{"formula": "a-Hf₀.₇P₀.₃O₂.₁₅ in contact with GaN", "xc": "r²SCAN", "remark": "a learned potential made the glass", "gate dielectric density [g/cm³]": 6.119, "ε∞ of the gate dielectric": 3.166}
{"formula": "a-Ca₂La₂O₅ in contact with GaN", "xc": "r²SCAN", "remark": "a learned potential made the glass", "gate dielectric density [g/cm³]": 4.470, "ε∞ of the gate dielectric": 3.623}
{"formula": "amorphous In2O3 on GaN", "xc": "r²SCAN", "remark": "a learned potential made the glass", "gate dielectric density [g/cm³]": 6.756, "ε∞ of the gate dielectric": 4.664}
{"formula": "a-Ca₀.₆Ta₀.₄O₁.₆ in contact with GaN", "xc": "r²SCAN", "remark": "a learned potential made the glass", "gate dielectric density [g/cm³]": 5.170, "ε∞ of the gate dielectric": 3.352}
{"formula": "amorphous Sn0.8B0.2O1.38N0.35 on GaN", "xc": "r²SCAN", "remark": "a learned potential made the glass", "gate dielectric density [g/cm³]": 5.535}
{"formula": "a-B₀.₉Be₀.₁O₁.₄₅ in contact with GaN", "xc": "r²SCAN", "remark": "a learned potential made the glass", "gate dielectric density [g/cm³]": 1.626, "ε∞ of the gate dielectric": 2.007}
{"formula": "amorphous Al0.7Zr0.3O1.65 on GaN", "xc": "r²SCAN", "remark": "a learned potential made the glass", "gate dielectric density [g/cm³]": 3.708, "ε∞ of the gate dielectric": 3.218}
{"formula": "a-Ta₀.₇Zr₀.₃O₂.₃₅ in contact with GaN", "xc": "r²SCAN", "remark": "a learned potential made the glass", "gate dielectric density [g/cm³]": 6.533, "ε∞ of the gate dielectric": 4.086}
{"formula": "a-Ge₀.₉Al₀.₁O₁.₉₅ in contact with GaN", "xc": "r²SCAN", "remark": "a learned potential made the glass", "gate dielectric density [g/cm³]": 3.483, "ε∞ of the gate dielectric": 2.551}
{"formula": "amorphous La2Sr2O5 on GaN", "xc": "r²SCAN", "remark": "a learned potential made the glass", "gate dielectric density [g/cm³]": 4.973, "ε∞ of the gate dielectric": 3.597}
{"formula": "a-Al₀.₇B₀.₃O₁.₂₉N₀.₁₄ in contact with GaN", "xc": "r²SCAN", "remark": "a learned potential made the glass", "gate dielectric density [g/cm³]": 2.446, "ε∞ of the gate dielectric": 2.492}
{"formula": "a-Mg₂Y₂O₅ in contact with GaN", "xc": "r²SCAN", "remark": "a learned potential made the glass", "gate dielectric density [g/cm³]": 4.183, "ε∞ of the gate dielectric": 3.437}
{"formula": "a-Sc₀.₈Ti₀.₂O₁.₆ in contact with Si", "xc": "r²SCAN", "remark": "a learned potential made the glass; this method failed its lab check", "gate dielectric density [g/cm³]": 3.594, "ε∞ of the gate dielectric": 4.290}
{"formula": "a-BO₀.₉₁N₀.₃₉ in contact with InGaAs₂", "xc": "r²SCAN", "remark": "a learned potential made the glass; this method failed its lab check", "gate dielectric density [g/cm³]": 1.680, "ε∞ of the gate dielectric": 2.305}
{"formula": "a-La₀.₇Ga₀.₃O₁.₅ in contact with GaAs", "xc": "r²SCAN", "remark": "a learned potential made the glass; this method failed its lab check", "gate dielectric density [g/cm³]": 5.766, "ε∞ of the gate dielectric": 3.942}
{"formula": "amorphous LaYO3 on GaN", "xc": "r²SCAN", "remark": "a learned potential made the glass", "gate dielectric density [g/cm³]": 5.471, "ε∞ of the gate dielectric": 3.926}
{"formula": "amorphous Ta0.6B0.4O2.1 on GaN", "xc": "r²SCAN", "remark": "a learned potential made the glass", "gate dielectric density [g/cm³]": 4.971, "ε∞ of the gate dielectric": 3.131}
{"formula": "a-Hf₀.₈La₀.₂O₁.₉ in contact with Ge", "xc": "r²SCAN", "remark": "a learned potential made the glass; this method failed its lab check", "gate dielectric density [g/cm³]": 8.178, "ε∞ of the gate dielectric": 4.008}
{"formula": "a-Zn₀.₉Ge₀.₁O₁.₁ in contact with GaN", "xc": "r²SCAN", "remark": "a learned potential made the glass", "gate dielectric density [g/cm³]": 5.068, "ε∞ of the gate dielectric": 3.849}
{"formula": "a-Si₀.₆Sn₀.₄O₂ in contact with GaN", "xc": "r²SCAN", "remark": "a learned potential made the glass", "gate dielectric density [g/cm³]": 3.423, "ε∞ of the gate dielectric": 2.550}
{"formula": "a-Hf₂Sc₂O₇ in contact with 4H-SiC", "xc": "r²SCAN", "remark": "a learned potential made the glass", "gate dielectric density [g/cm³]": 6.481, "ε∞ of the gate dielectric": 4.061}
{"formula": "a-Hf₀.₉Ta₀.₁O₁.₄₉N₀.₃₇ in contact with GaN", "xc": "r²SCAN", "remark": "a learned potential made the glass", "gate dielectric density [g/cm³]": 9.158, "ε∞ of the gate dielectric": 4.715}
{"formula": "a-Zn₀.₇Zr₀.₃O₁.₃ in contact with GaN", "xc": "r²SCAN", "remark": "a learned potential made the glass", "gate dielectric density [g/cm³]": 5.411, "ε∞ of the gate dielectric": 4.163}
{"formula": "a-Mg₀.₉Ba₀.₁O in contact with ML MoS₂", "xc": "r²SCAN", "remark": "a learned potential made the glass; this method failed its lab check", "gate dielectric density [g/cm³]": 3.277, "ε∞ of the gate dielectric": 2.988}